First-principles data

Calculations on Al<sub>5</sub>As<sub>2</sub>Bi<sub>3</sub> in R3m, No. 160 with MN15 yield a theoretical smallest direct gap of 1.529 eV. Calculations on CsLi<sub>2</sub>TeBr in I4mm, No. 107 with PET-OMAD-S (machine-learned potential) yield a volume of 29.8 Å³ per atom.